Simulation summary

formula & space group & theory & average volume per atom [A^3/atom] \\
\hline
GaAl$_2$Li$_4$BSe$_8$ & C2, monoclinic & PET-OMat-S (machine-learned potential) & 22 \\